When V3Mo3Sn2 (R32) (on the lattice of V3Mo3Ge2) is calculated with GGA-PBEsol, the density of states within about 0.2 eV of the Fermi energy is 0.404 states/eV per atom.

We ran HSE on Fe3Sn2Pb (P-6m2) and found that its density of states within about 0.2 eV of the Fermi energy is 0.306 states/eV per atom, its spin polarisation near the Fermi level is 6.43 % and its largest local spin magnetic moment μ_spin is 3.056 μ_B.

We ran WC on the V-Al compound V5Al (P4/mmm) and found that its density of states within about 0.2 eV of the Fermi energy is 1.010 states/eV per atom.

We ran rev-vdW-DF2 on rutile VO2 (P42/mnm) and found that its density of states within about 0.2 eV of the Fermi energy is 0.522 states/eV per atom, its spin polarisation near the Fermi level is 89.64 % and its largest local spin magnetic moment μ_spin is 1.030 μ_B.

When cadmium cobalt oxide (CdCo3O4) (P-4m2) is calculated with rev-vdW-DF2 (remark: not the ground state), the density of states within about 0.2 eV of the Fermi energy is 0.853 states/eV per atom, the spin polarisation near the Fermi level is -46.10 % and the largest local spin magnetic moment μ_spin is 2.368 μ_B.

We ran r²SCAN on Ca2Au2PSb (P3m1) (under 3 GPa pressure) and found that its density of states within about 0.2 eV of the Fermi energy is 0.080 states/eV per atom.

We ran LDA on rock-salt indium arsenide ([110] axis strained uniaxially by -3%) and found that its density of states within about 0.2 eV of the Fermi energy is 0.559 states/eV per atom and its ⟨v_F⟩ is 8.535 10⁵ m/s.

We ran r²SCAN+SOC on the Ba-Ag-In-Sn compound BaAgInSn2 (Imm2) and found that its density of states within about 0.2 eV of the Fermi energy is 0.305 states/eV per atom.

When cobalt monoboride (P-6m2) is calculated with GGA-PBEsol, the density of states within about 0.2 eV of the Fermi energy is 0.409 states/eV per atom and the ⟨v_F⟩ is 2.279 10⁵ m/s.

When RuB2 (Pmmn) (+1% biaxial strain in the (010) plane) is calculated with GGA-PBEsol, the density of states within about 0.2 eV of the Fermi energy is 0.228 states/eV per atom, the strain energy E_s is 3.428 meV atom⁻¹ and the mean biaxial stress (tension positive) is 6.056 GPa.

We ran rev-vdW-DF2 on the Ca-Ag-Cd compound Ca2AgCd (Fm-3m) (in the Ca2AgIn lattice) and found that its density of states within about 0.2 eV of the Fermi energy is 0.828 states/eV per atom and its ⟨v_F⟩ is 5.542 10⁵ m/s.

When L21 ScCu2In ((001) in-plane biaxial strain of +2%, no out-of-plane cell relaxation) is calculated with GGA-PBEsol, the density of states within about 0.2 eV of the Fermi energy is 0.383 states/eV per atom, the ⟨v_F⟩ is 5.872 10⁵ m/s, the strain energy E_s is 9.108 meV atom⁻¹ and the mean biaxial stress (tension positive) is 4.358 GPa.